a MgZnSSe(101̄0) slab (P6₃mc) (t_film = 3.5 Å) was studied in PBEsol, where its E_vac − E_CBM equals 3.20 eV.

The (001) surface of Na2TiO3 (C2/c) (5.0 Å film) was studied in LAK, where its E_vac − E_CBM equals 1.11 eV.

Within r2SCAN+SOC, an YScGa(1 0 0) slab (Pnma) (t_film = 7.6 Å) is found to have an E_vac − E_CBM of 3.83 eV.

Within r²SCAN, a VO₂(0 1 0) slab (Cmcm) (t_film = 10.4 Å) is found to have an E_vac − E_CBM of 3.67 eV.

The (010) surface of CsGaCl3 (P-1) (13.3 Å film) was studied in r2SCAN-L, where its E_vac − E_CBM equals 1.81 eV.

The (10-10) surface of YAuO2 (P63/mmc) (6.1 Å film) was studied in r²SCAN, where its E_vac − E_CBM equals 2.48 eV.

A (010) film of CaPb2Te3 (about 10 Å thick, with Ba for the outermost Ca) was studied in WC, where its E_vac − E_CBM equals 3.14 eV.

a Ra₂CaWO₆(1 1 0) slab (Fm3̄m) (t_film = 12.0 Å) was studied in r²SCAN, where its E_vac − E_CBM equals 2.17 eV.

Within r²SCAN, a Rb₂VSe₅(0 0 1) slab (C2) (t_film = 9.8 Å) (remark: not the ground state) is found to have an E_vac − E_CBM of 4.01 eV.

Within HISS, the (010) surface of CuZnGaSe3 (Cm) (7.9 Å film) is found to have an E_vac − E_CBM of 3.45 eV.

Within r²SCAN, the (100) surface of KCd2F5 (Immm) (8.7 Å film) is found to have an E_vac − E_CBM of 3.22 eV.

Within mBEEF, a NaBGeO₄(1 0 0) slab (I4̄) (t_film = 7.2 Å) is found to have an E_vac − E_CBM of 2.22 eV.

Within rVV10, a sheet of Cu2TeBr6 (R-3) (1 layer) is found to have an E_vac − E_CBM of 4.88 eV.

A nanosheet of SiTe₂ (P2₁/c) (1 monolayer) was studied in HSE03, where its E_vac − E_CBM equals 3.45 eV.

Within PBEsol, a K₂Se₅(1 1 0) slab (C2/m) (t_film = 12.3 Å) is found to have an E_vac − E_CBM of 2.65 eV.

Within HSE06, a RaBe₂P₂(1 0 0) slab (I4/mmm) (t_film = 9.4 Å) is found to have an E_vac − E_CBM of 3.44 eV.

Within PBEsol, a KAsF₆(0 0 1) slab (C2/m) (t_film = 4.2 Å) is found to have an E_vac − E_CBM of 3.55 eV.

Within r²SCAN, a CoPTe(0 0 1) slab (P2₁3) (t_film = 8.6 Å) is found to have an E_vac − E_CBM of 4.67 eV.

A nanosheet of InSnCrF₆ (P3) (2L) was studied in LDA+U (remark: doubtful), where its E_vac − E_CBM equals 7.27 eV.

Within r2SCAN+rVV10, a ZnNbF₆(112̄0) slab (R3̄) (t_film = 10.5 Å) is found to have an E_vac − E_CBM of 4.07 eV.

Within r²SCAN, an In₃GaPSb₃(0 1 0) slab (Cm) (t_film = 8.8 Å) is found to have an E_vac − E_CBM of 3.79 eV.

Within LDA, a PbSnSSe(0 1 0) slab (Cm) (t_film = 12.6 Å) is found to have an E_vac − E_CBM of 3.86 eV.

The (010) surface of H2PbAlO2F3 (P-1) (11.6 Å film) was studied in HSE12+SOC, where its E_vac − E_CBM equals 2.56 eV.

Within LDA, a NaSnF₂Br(0 1 0) slab (P2₁/m) (t_film = 6.1 Å) is found to have an E_vac − E_CBM of 2.30 eV.

Within TASK, a sheet of Hf2Sn3S9Se (Cm) (2 layers) is found to have an E_vac − E_CBM of 5.01 eV.

Within PBEsol, an AgMnO₄(0 1 0) slab (P2₁/c) (t_film = 8.3 Å) is found to have an E_vac − E_CBM of 5.57 eV.

A nanosheet of TiVPtSe₆ (Cm) (1 monolayer) was studied in rVV10, where its E_vac − E_CBM equals 5.18 eV.

Within HSE06, a Sc₄C₂SSe(112̄0) slab (P6̄m2) (t_film = 5.2 Å) is found to have an E_vac − E_CBM of 3.21 eV.

Within r²SCAN, a Ca₂MgO₃(1 0 0) slab (Immm) (t_film = 9.7 Å) is found to have an E_vac − E_CBM of 1.42 eV.

Within r²SCAN, O substituting for S in a sheet of BiSF (25% O) (remark: doubtful) is found to have an E_vac − E_CBM of 5.20 eV.

Within TASK, an ordered Ga₀.₅Al₀.₅P(112̄0) slab (R3̄m) (t_film = 9.6 Å) is found to have an E_vac − E_CBM of 3.97 eV.

Within PBEsol, a K₃H₂F(1 0 0) slab (Immm) (t_film = 5.8 Å) is found to have an E_vac − E_CBM of 0.80 eV.